Computed values

Ce2CdO2Se2 in P4_2/nmc, #137
functional: r2SCAN meta-GGA
band centre from the valence band top (filled shells, Ce 4f): -0.60 eV

Sr4SbSe2 in Cmcm, #63
functional: r2SCAN+rVV10
band centre from the valence band top (filled shells, Sb 5s): -8.68 eV
band centre from the valence band top (filled shells, Sb 5p): -1.80 eV
band centre from the valence band top (filled shells, Se 4p): -3.63 eV

Rb2Fe2I7 in Cm, #8
functional: r2SCAN+U+rVV10
band centre from the valence band top (filled shells, I 5p): -1.26 eV

CuNpBr6 in C2, #5
functional: r2SCAN+U+rVV10
band centre from the valence band top (filled shells, Br 4p): -1.91 eV

Ba5Sn2Bi in I4/mcm, #140
functional: r2SCAN meta-GGA
band centre from the valence band top (filled shells, Ba 5p): -14.35 eV
band centre from the valence band top (filled shells, Sn 5s): -6.66 eV
band centre from the valence band top (filled shells, Sn 5p): -1.27 eV

Tl3Y3USe8 in R-3m, #166
functional: r2SCAN+rVV10
band centre from the valence band top (filled shells, U 5f): -0.63 eV
electrons per atom (filled shells, Se 4p): 4.6
band centre from the valence band top (filled shells, Se 4p): -2.43 eV